Simulation summary

| crystal | space group | case | experimental value | theory | remark | result |
|---|---|---|---|---|---|---|
| NO<sub>2</sub>TiY | P2<sub>1</sub>2<sub>1</sub>2<sub>1</sub> | - | - | r2SCAN | - | mean atomic volume 11.4 Å3/atom |
| AuCu3-type GdSn<sub>3</sub> | - | (110) face | - | r2SCAN | - | γ<sub>surf</sub> 0.59 J/m2 |
| Bi<sub>3</sub>MnPd<sub>12</sub> | P4/mmm | - | - | r2SCAN | the magnetic order is undecided | net spin moment 0.31 μ_B/atom |
| Ge | P6<sub>1</sub>22 | - | Ge (Fd-3m): cohesive energy 3.87 eV per atom (bulk 3D crystal); Ge (cubic, Fd-3m): density 5.323 g/cm³ (298 K) | r²SCAN+rVV10 | - | crystallographic density D<sub>x</sub> 4.95 g/cm3; ΔE vs. competing phases 60 meV/atom; cohesive energy (E<sub>coh</sub>) 4.00 eV/atom |
| Pd<sub>16</sub>Sc<sub>6</sub>Si<sub>7</sub> | Fm-3m | carbon interstitial defect | - | r2SCAN | - | binding energy of an extra carbon atom to the host lattice 0.90 eV; relaxation volume of one C interstitial -5.1 Å³; difference in total cell magnetic moment (with minus without one interstitial C atom) 0.00 Bohr magnetons |
| Rb2LiGdH6 | Fm-3m | - | - | r²SCAN+rVV10 | - | formation enthalpy -0.34 eV/atom |
| Cd<sub>2</sub>Cs<sub>2</sub>O<sub>3</sub> | P2<sub>1</sub>/m | - | - | r2SCAN | - | crystallographic density D<sub>x</sub> 5.80 g/cm3; ΔE vs. competing phases 10 meV/atom; cohesive energy (E<sub>coh</sub>) 2.96 eV/atom |
| Mo<sub>6</sub>S<sub>8</sub>Yb | R-3 | - | - | r2SCAN | - | formation enthalpy -1.04 eV/atom |
| BaPbS<sub>2</sub> | P2<sub>1</sub>/c | (010) face | - | r2SCAN | - | γ<sub>surf</sub> 0.24 J/m2 |
| GeK<sub>2</sub>O<sub>8</sub>P<sub>2</sub> | P-3 | - | - | HSE06 | - | theoretical E<sub>g</sub> 6.50 eV |
| C<sub>3</sub>Tc<sub>2</sub>Zr<sub>2</sub> | C2/m | - | - | r2SCAN | - | mean atomic volume 12.8 Å3/atom |
| Cl<sub>5</sub>CuK<sub>4</sub> | P2/c | - | - | r2SCAN | - | K<sub>0</sub> 15 GPa |
| CrB-type HfAl | Cmcm | (010) surface | - | r2SCAN | - | γ<sub>surf</sub> 1.88 J/m2 |
| N<sub>2</sub>NaRe | P-6m2 | elements: metals | - | r2SCAN | - | lowest E<sub>f</sub> (antisite pair) 11.36 eV |
| B<sub>4</sub>BiLu<sub>2</sub>O<sub>12</sub>Sc | P1 | - | - | r2SCAN | - | net spin moment 0.00 μ_B/atom |
| GeLiMgSe<sub>4</sub>Tl | I-4 | - | - | HSE06 | - | theoretical E<sub>g</sub> (direct) 2.46 eV; theoretical SOC-corrected band gap 2.21 eV |
| Ba<sub>4</sub>Fe<sub>6</sub>O<sub>12</sub>Se | I-43m | - | - | r²SCAN+U+rVV10 | - | shear modulus μ 20 GPa; modulus of elasticity in tension 55 GPa |
| Gd<sub>2</sub>Mn<sub>2</sub>O<sub>7</sub> | Ima2 | (010) face | - | r2SCAN | - | γ<sub>surf</sub> 1.10 J/m2 |
| X1-Lu<sub>2</sub>O<sub>5</sub>Si | - | - | - | r²SCAN+rVV10 | - | net spin moment 0.00 μ_B/atom |
| Ag<sub>13</sub>Te | P-1 | - | - | r²SCAN+rVV10 | - | elongation ratio of the Wulff shape 1.01; particle flatness (Wulff model) 2.84; area fraction of the dominant facet family in the Wulff shape 61 %; mean surface energy of the equilibrium morphology 0.63 J/m2; 5 nm particle formation energy 0.120 eV/atom; equilibrium crystal shape (ECS) sphericity Ψ 0.74 |
| Ag3CdAl2 | P3m1 | - | - | r2SCAN | - | K<sub>0</sub> 94 GPa |
| Bi<sub>2</sub>MgO<sub>4</sub> | P4<sub>2</sub>/mbc | - | - | r2SCAN | - | self-trapping energy E<sub>ST</sub> of a hole 0.48 eV; ε<sub>STH</sub> − ε<sub>VBM</sub> 1.66 eV |
| Ca<sub>2</sub>O<sub>5</sub>Sc<sub>2</sub> | Cmcm | - | - | PBE0 | - | formation enthalpy -3.40 eV/atom |
| NbPt3 | Pmmn | (001) surface | - | RPBE | - | E<sub>ad</sub> of H using RPBE -0.35 eV |